Calculations on the (10-11) surface of KZn4P3 [#166] with r2SCAN meta-GGA yield a surface energy of 0.5 J/m2.